Calculated properties

When TiNaF₅ [P2₁/m, monoclinic] is calculated with r²SCAN+rVV10, the K_0 is 34 GPa. We ran DFT-r2SCAN on IrZr₃C [Cmcm, orthorhombic] and found that its K_0 is 168 GPa. We ran DFT-r2SCAN on Li₂C₃Se [R32, rhombohedral] and found that its K_0 is 59 GPa. We ran r²SCAN+rVV10 on RbSmC₂O₆ [C2/c, monoclinic] and found that its K_0 is 63 GPa.